ZnSiO₃ in Ibam, no. 72
functional: LDA
mean electron effective mass: 0.52 m_e

Heusler Ni₂ZnGe
functional: GGA-PBEsol
remark: without LO-TO splitting
highest zone-center phonon frequency: 220 cm-1

BaPdO₂ in P4/mmm, no. 123
functional: MACE-MPA-0 (machine-learned potential)
volume: 16.7 Å³/atom

PtZnSi₂ in P-3m1, no. 164
functional: SevenNet-0 (machine-learned potential)
formation energy: -0.28 eV/atom

Sn₂CGe in P6₃mc, no. 186, under biaxial strain of +1% in the (0001) plane
functional: r²SCAN
calculated band gap: 0.00 eV

CdZnS₂ in P-4m2, no. 115, keeping the CdZnSe₂ lattice
functional: PET-OMAD-S (machine-learned potential)
elastic constant C44: 31.63 GPa
Poisson's ratio (Hill average): 0.206
longitudinal speed of sound in a polycrystal: 4.122 km/s
transverse speed of sound in a polycrystal: 2.507 km/s
elastic Debye temperature: 281.6 K

Mg₃Zn₅O₈ in Pm, no. 6, applied [001]–[010] shear of +2.25%
functional: PET-OMat-S (machine-learned potential)
energy relative to the unstrained cell: 0.900 meV/atom
shear stress: 1.026 GPa

Sr₂ZrMnO₆ in Fm-3m, no. 225
functional: PBE+U
lattice constant a: 7.997 Å
lab value: a = 7.84 Å (double perovskite)